{"formula": "Ag2SbAsSe4", "sg": "Imma, no. 74", "xc": "r2SCAN", "reflectance (450 nm) [%]": 67, "reflectance (550 nm) [%]": 62, "reflectance (633 nm) [%]": 63, "reflectance (650 nm) [%]": 62}
{"formula": "Sr2AuO2Cl", "sg": "R-3m, no. 166", "xc": "r2SCAN", "calculated band gap [eV]": 2.97}
{"formula": "K3GdBr3Cl3", "sg": "R3", "xc": "HSE06", "calculated band gap [eV]": 5.98}
{"formula": "C14H20Br2O2", "sg": "P2_1/c, no. 14", "xc": "r2SCAN+rVV10", "electron mass (at 2° from the normal to the ab plane) [m_e]": 2.5, "electron mass (at 2° from a) [m_e]": 6.8}
{"formula": "CsPbCuS2", "sg": "P2/c, no. 13", "xc": "r2SCAN+rVV10", "mean Bader charge (Cs) [e]": 0.81, "mean Bader charge (Pb) [e]": 0.90, "mean Bader charge (Cu) [e]": 0.33, "mean Bader charge (S) [e]": -1.02}
{"formula": "Zr2CoAs", "sg": "P2_1/m, no. 11", "xc": "r2SCAN", "mean Bader basin volume (Zr) [Å³]": 14.9, "mean Bader basin volume (Co) [Å³]": 18.6, "mean Bader basin volume (As) [Å³]": 22.5}
{"formula": "TiV2Rh5", "sg": "Pbam, no. 55", "xc": "r2SCAN", "quadrupole coupling size (V) [MHz]": 0.818, "highest NQR line (V) [MHz]": 0.171}
{"formula": "AgSb3", "sg": "R-3m, no. 166", "xc": "r2SCAN+rVV10", "absorption of a small sphere in water (400 to 700 nm) [μm²/μm³]": 6.2, "absorption of a small sphere in water (700 to 1350 nm) [μm²/μm³]": 2.2}
{"formula": "Na2PuS3", "sg": "C2/m, no. 12", "xc": "r2SCAN shifted to the HSE06 gap", "refractive index at long wavelengths": 2.39, "electronic permittivity": 5.72, "refractive index at 589 nm": 2.87, "birefringence at long wavelengths": 0.305, "birefringence at 589 nm": 0.877, "onset of direct absorption at 1 per μm [eV]": 1.80}
{"formula": "Y12MgNi6", "sg": "Im-3, no. 204", "xc": "r2SCAN", "highest NQR line (Ni) [MHz]": 12.3}
{"formula": "CaY2Ge2", "sg": "P4/mbm", "xc": "r2SCAN", "resistivity times mean free path along worst axis [×10⁻¹⁶ Ω m²]": 43.9}
{"formula": "C3H4KN3O4", "sg": "C2/m, no. 12", "xc": "r2SCAN+rVV10", "elastic constant (C46) [GPa]": 3.2}